First-principles data

CdCs₆GeSb₄ [P2₁/m] was studied in DFT-r2SCAN, where its formation energy per atom equals -0.51 eV per atom.